[GGA-PBE] tungsten trisulphide [Pm-3m, #221] (remark: doubtful: it includes the strain energy of another functional's geometry): energy difference ΔE with respect to the P4/nmm phase = 83.34 meV atom⁻¹
[PET-OMat-S (machine-learned potential)] tungsten(VI) oxide [P-421m, #113]: energy difference ΔE with respect to the P4/nmm phase = 0.29 meV atom⁻¹
[GGA-PBEsol] ordered PbS0.5Se0.5 [P4/nmm, #129], initialized as orthorhombic Pmn2_1 (remark: doubtful: it includes the strain energy of another functional's geometry): energy difference ΔE with respect to the P4/nmm phase = -1.66 meV atom⁻¹
[GGA-PBE] CdTi [Pm-3m, #221] (remark: doubtful: it includes the strain energy of another functional's geometry): energy difference ΔE with respect to the P4/nmm phase = 147.5 meV atom⁻¹
[MACE-MPA-0 (machine-learned potential)] ordered CdSe0.5Te0.5 [P4/nmm, #129], initialized as orthorhombic Pmn2_1 (remark: doubtful: it includes the strain energy of another functional's geometry): energy difference ΔE with respect to the P4/nmm phase = 0.020 meV atom⁻¹
[r²SCAN] SnO [P63mc] (remark: doubtful: it includes the strain energy of another functional's geometry): energy difference ΔE with respect to the P4/nmm phase = 568.4 meV atom⁻¹
[EAM (force field)] CuNi [Cmmm, #65]: energy difference ΔE with respect to the P4/nmm phase = 8.83 meV atom⁻¹
[LDA] lanthanum ditelluride [Pmmn, #59] (remark: doubtful: it includes the strain energy of another functional's geometry): energy difference ΔE with respect to the P4/nmm phase = -0.070 meV atom⁻¹
[MACE-MPA-0 (machine-learned potential)] rock salt gallium antimonide (remark: doubtful: it includes the strain energy of another functional's geometry): energy difference ΔE with respect to the P4/nmm phase = -92.59 meV atom⁻¹
[EAM (force field)] NiCo [R-3m, #166]: energy difference ΔE with respect to the P4/nmm phase = 0.48 meV atom⁻¹
[EAM (force field)] AgZr [R-3m, #166]: energy difference ΔE with respect to the P4/nmm phase = 2.38 meV atom⁻¹
[r2SCAN+rVV10] iron(II) selenide [Fm-3m, #225] (remark: not the ground state; doubtful: it includes the strain energy of another functional's geometry): energy difference ΔE with respect to the P4/nmm phase = 11.35 meV atom⁻¹
[LDA] copper(II) oxide [Cmce, #64] (remark: doubtful: it includes the strain energy of another functional's geometry): energy difference ΔE with respect to the P4/nmm phase = -38.92 meV atom⁻¹